compound; system; method; remark; log₁₀ of the Arrhenius prefactor for the surface reaction starting from the adsorbed state, in s⁻¹, at 400 °C; log10 of the first-order rate constant for reaction of the adsorbed species, in s⁻¹, at 400 °C
clean TiN(100) surface; "reaction MoO2Cl2 → MoO2Cl* + Cl* at a full inhibitor layer of CF3C2H4SH (bound by CF3C2H4SH → C3H4SF3* + ½ H2; 5.6 per nm²), 1.78 nm² supercell, gas pressure 10 Pa"; transition-state theory on r2SCAN+rVV10; "not checked against measurements; from a constrained structure, not a true saddle; its electronic state is in doubt; the top may be a constrained point on the way into the layer; with estimated vibrations"; 10.9; -15.2